First-principles data

Q: What does DFT (LDA) give for Sc2AlHg in Fm-3m, No. 225?
A: The bulk modulus is 91 GPa.

Q: What does hybrid DFT (HSE06) give for ScRhPtAu in Pmmm?
A: The bulk modulus is 186 GPa.

Q: What does DFT-PBEsol give for Ba2ScTaO6 in P4/mmm?
A: The bulk modulus is 160 GPa.

Q: What does DFT-PBEsol give for HfNb2CN2 in Immm, No. 71?
A: The bulk modulus is 297 GPa.

Task: estimate the DFT-PBEsol result for NiGaAs in F-43m.
Answer: bulk modulus 123 GPa

Task: estimate the DFT-PBEsol result for Mg2NbIn in P4/mmm, No. 123.
Answer: bulk modulus 85 GPa

Task: estimate the DFT (r2SCAN) result for Sc3MnPb2 in P-3m1, No. 164.
Answer: bulk modulus 69 GPa

Q: What does PET-MAD-S 1.6 (machine-learned potential) give for CsNS3 in R3m?
A: The bulk modulus is 10 GPa.

Task: estimate the MACE-MPA-0 (machine-learned potential) result for TiNbWN3 in P-6.
Answer: bulk modulus 358 GPa

Q: What does PET-OMAD-S (machine-learned potential) give for CuGeSb in P213, No. 198?
A: The bulk modulus is 84 GPa.

Q: What does PET-MAD-S 1.6 (machine-learned potential) give for Ta2ZrAsP2 in Amm2, No. 38?
A: The bulk modulus is 156 GPa.

Task: estimate the DFT (LDA) result for Pb3Cl3I2Br in R3, No. 146.
Answer: bulk modulus 22 GPa

Q: What does DFT-PBEsol give for TaZr3C2N2 in Cmmm?
A: The bulk modulus is 279 GPa.

Q: What does rVV10 give for SnBrI3 in P21?
A: The bulk modulus is 9 GPa.

Q: What does DFT-PBEsol give for Sr3Ti2HfO9 in P-3m1?
A: The bulk modulus is 178 GPa.

Q: What does hybrid DFT (HSE06) give for NaCaCdInBr6 in R3, No. 146?
A: The bulk modulus is 23 GPa.